When an antimony substitutional on zirconium (Sb_Zr) in AlB2-type ZrB₂ (1/8 substitution) is calculated with BLYP, the electronic DOS in a window of about ±0.4 eV centered on the Fermi energy is 0.164 states/eV per atom.
We ran HSE06 on a gallium substitutional on tin (Ga_Sn) in Zr₆IrSn₂ [#189] (1/6 substitution) and found that its substitutional energy is 0.3 eV.
We ran HSE06 on a neutral Cu vacancy (16-fold site) in UCu5 [F-43m] (24-atom cell, U-rich) (remark: doubtful: it includes the strain energy of another functional's geometry) and found that its E_form is -4.1 eV.
When a neutral gold monovacancy (V_Au) (site 2 of 3) in Sr₂Au₄ZnGe₃ [#115] (30-site supercell, all Δμ = 0 relative to the elemental phases) is calculated with r2SCAN+D3(BJ)-ATM (remark: doubtful: it includes the strain energy of another functional's geometry), the E_form is 0.9 eV.
When a neutral zinc interstitial (Znᵢ) in Ra₂ZnBi₂ [#15] (periodic cell with 30 atoms) is calculated with M06-SX, the calculated width of the largest electronic gap close to EF is 0.230 eV and the calculated HOMO-LUMO gap is 0.230 eV.
When a (010) slab of Ga₂Al₂AsSb₃ [#8] (slab thickness = 6.4 Å) is calculated with PBEsol, the electron affinity χ is 4.7 eV.
We ran LDA on U₃Pt₃Sn₄ [#220] (remark: not the ground state) and found that its electronic DOS in a window of about ±0.4 eV centered on the Fermi energy is 2.188 states/eV per atom, its spin polarization near EF is 42.99 % and its maximum local spin moment is 0.882 μ_B.
When Ti₂MoCr₃ [#123] is calculated with HSE06 (remark: doubtful: a missing or small moment may come from starting with too little spin, or none), the electronic DOS in a window of about ±0.4 eV centered on the Fermi energy is 1.039 states/eV per atom.